Computed values

At the MACE-MPA-0 (machine-learned potential) level, Zn3Mg2Te5 (I-4m2) (uniaxial [110] strain of +0.75%) shows an atomic volume of 31.8 Å³ per atom.
According to PET-MAD-S 1.6 (machine-learned potential), Al2LaSi2 (P-3m1) (biaxially strained by +3% in the (0001) plane) has an atomic volume of 22.6 Å³ per atom.